First-principles data

formula & system & functional & remark & result \\
\hline
the reaction CO* → C* + O* on Rh(100) & - & harmonic transition-state theory on optB88-vdW//rev-vdW-DF2 & the same calculation in rev-vdW-DF2 missed its lab check on barriers & log10 of the forward rate constant in s⁻¹ (200 °C) -10.0; log10 of the forward rate constant in s⁻¹ (300 °C) -6.1; log10 of the forward rate constant in s⁻¹ (400 °C) -3.4; log10 of the backward rate constant in s⁻¹ (300 °C, per site at unit coverages) -2.8; log10 of the reaction probability per collision from the gas (300 °C) -4.3 \\
CoSi$_2$(111) surface reaction CoH(PF$_3$)$_4$* → Co(PF$_3$)$_4$* + H* (Si-terminated slab, 6.1 at./nm² of preadsorbed Si) & lateral cell area: 1.49 nm² & harmonic transition-state theory on RPBE//rev-vdW-DF2 & the barrier may be too low, as DFT didn't follow the whole path; the reactant is unbound in this method, so this means little & log10 of the forward rate constant in s⁻¹ (200 °C) 7.5; log10 of the forward rate constant in s⁻¹ (300 °C) 8.4; log10 of the forward rate constant in s⁻¹ (400 °C) 9.0 \\
the reaction Al(C2H5)3* → Al(C2H5)2* + C2H5* on Al-terminated Al3Ta(110) precovered with 5.0 I per nm² & 1.4 nm² cell & harmonic transition-state theory on optB88-vdW//rev-vdW-DF2 & the same calculation in rev-vdW-DF2 missed its lab check on clean surfaces' barriers; an adsorbed state may be short-lived; the saddle has no imaginary mode on a rigid slab; may be too fast, as any rise to the separated fragments isn't counted & log10 of the forward rate constant in s⁻¹ (200 °C) 10.1; log10 of the forward rate constant in s⁻¹ (300 °C) 10.3; log10 of the forward rate constant in s⁻¹ (400 °C) 10.4 \\
the reaction MoI4* + Si* → MoI3* + SiI* on Si-terminated Mo3Si(110) precovered with 17.7 Si per nm² & 1.35 nm² cell & harmonic transition-state theory on RPBE//rev-vdW-DF2 & the surface itself rearranges; the search may have missed a lower arrangement of the layer; the path may rise further; only an estimate, as no saddle converged & log10 of the forward rate constant in s⁻¹ (200 °C, per site at unit coverages) 4.9; log10 of the forward rate constant in s⁻¹ (300 °C, per site at unit coverages) 6.3; log10 of the forward rate constant in s⁻¹ (400 °C, per site at unit coverages) 7.2; log10 of the backward rate constant in s⁻¹ (300 °C, per site at unit coverages) -7.0 \\
reaction Ti(CH3CH(CH3)O)2* → Ti(CH3CH(CH3)O)(CH3C(CH3)O)* + H* on Si/Ti-terminated Ti5Si3(0001) & - & harmonic transition-state theory on RPBE//rev-vdW-DF2 & the program warned about an electronic state & log10 of the forward rate constant in s⁻¹ (200 °C) 7.5; log10 of the forward rate constant in s⁻¹ (300 °C) 8.4; log10 of the forward rate constant in s⁻¹ (400 °C) 9.1; log10 of the backward rate constant in s⁻¹ (300 °C, per site at unit coverages) 3.0 \\
reaction MoO2(acac)2* → MoO2(CH3C(O)CC(CH3)O)(acac)* + H* on Mo(110) precovered with 9.1 CO per nm² & 1.75 nm² cell, acac: acetylacetonate & harmonic transition-state theory on optB88-vdW//rev-vdW-DF2 & the same calculation in rev-vdW-DF2 missed its lab check on clean surfaces' barriers; may be too fast, as any rise to the separated fragments isn't counted & log10 of the forward rate constant in s⁻¹ (200 °C) 3.6; log10 of the forward rate constant in s⁻¹ (300 °C) 5.2; log10 of the forward rate constant in s⁻¹ (400 °C) 6.3; log10 of the reaction probability per collision from the gas (300 °C, if the layer doesn't block it) 0.0 \\
reaction Al(CH3CH(CH2)CH3)(iPr-amd)* → Al(CH3CH(CH2)CH3)* + iPr-amd* on Al/Cu-terminated η2-CuAl(001) (axes b < c < a) & iPr-amd: N,N'-diisopropylacetamidinate & harmonic transition-state theory on rev-vdW-DF2 & this method missed its lab check on barriers & log10 of the forward rate constant in s⁻¹ (200 °C) 3.5; log10 of the forward rate constant in s⁻¹ (300 °C) 5.4; log10 of the forward rate constant in s⁻¹ (400 °C) 6.7; log10 of the backward rate constant in s⁻¹ (300 °C, per site at unit coverages) 5.8 \\
reaction Al(CH3CH(CH2)CH3)2(Me-amd)* → Al(CH3CH(CH2)CH3)(Me-amd)* + CH3CH(CH2)CH3* on Al/Cu-terminated θ-CuAl2(101) & Me-amd: N,N'-dimethylacetamidinate & harmonic transition-state theory on r²SCAN+rVV10//rev-vdW-DF2 & the same calculation in rev-vdW-DF2 missed its lab check on barriers & log10 of the forward rate constant in s⁻¹ (200 °C) 9.5; log10 of the forward rate constant in s⁻¹ (300 °C) 10.1; log10 of the forward rate constant in s⁻¹ (400 °C) 10.4; log10 of the backward rate constant in s⁻¹ (300 °C, per site at unit coverages) 4.1; log10 of the reaction probability per collision from the gas (300 °C) 0.0 \\
the reaction CHCN* → CH* + CN* on Ni/Si-terminated NiSi(010) (axes b < a < c) & - & harmonic transition-state theory on r²SCAN+rVV10//rev-vdW-DF2 & the same calculation in rev-vdW-DF2 missed its lab check on barriers & log10 of the forward rate constant in s⁻¹ (200 °C) 1.5; log10 of the forward rate constant in s⁻¹ (300 °C) 3.4; log10 of the forward rate constant in s⁻¹ (400 °C) 4.8; log10 of the backward rate constant in s⁻¹ (300 °C, per site at unit coverages) 1.1 \\
reaction Ir(MeCp)(cod)* → Ir(cyclo[C(CH2)CHCHCHCH])(cod)* + H* on Ir(111) precovered with 5.6 CO per nm² & 1.61 nm² cell, cod: 1,5-cyclooctadiene & harmonic transition-state theory on r²SCAN+rVV10//rev-vdW-DF2 & the same calculation in rev-vdW-DF2 missed its lab check on clean surfaces' barriers; may be too fast, as any rise to the separated fragments isn't counted & log10 of the forward rate constant in s⁻¹ (200 °C) 7.4; log10 of the forward rate constant in s⁻¹ (300 °C) 8.4; log10 of the forward rate constant in s⁻¹ (400 °C) 9.1 \\
the reaction MoF5* + SiI3* → MoF4* + SiFI3* on Mo/Si-terminated tetragonal MoSi2(110) & - & harmonic transition-state theory on RPBE//rev-vdW-DF2 & only an estimate, as no saddle converged; further bonds break past the saddle & log10 of the forward rate constant in s⁻¹ (200 °C, per site at unit coverages) 3.3; log10 of the forward rate constant in s⁻¹ (300 °C, per site at unit coverages) 5.0; log10 of the forward rate constant in s⁻¹ (400 °C, per site at unit coverages) 6.3; log10 of the backward rate constant in s⁻¹ (300 °C, per site at unit coverages) -1.7 \\
reaction hfac* + HI* → Hhfac* + I* on Cu(111) & Hhfac: hexafluoroacetylacetone (enol), hfac: hexafluoroacetylacetonate & harmonic transition-state theory on optB88-vdW//rev-vdW-DF2 & the same calculation in rev-vdW-DF2 missed its lab check on barriers; the path may rise further; only an estimate, as no saddle converged & log10 of the forward rate constant in s⁻¹ (200 °C, per site at unit coverages) 10.9; log10 of the forward rate constant in s⁻¹ (300 °C, per site at unit coverages) 11.2; log10 of the forward rate constant in s⁻¹ (400 °C, per site at unit coverages) 11.4; log10 of the backward rate constant in s⁻¹ (300 °C, per site at unit coverages) 1.0 \\